DFT results

PuSF [P4/nmm] was studied in BEEF-vdW (remark: doubtful), where its near-Fermi-level density of states (DOS, window half-width ≈ 0.4 eV) equals 1.349 states/eV per atom and its electron spin polarization in an energy window around E_F equals 100 %.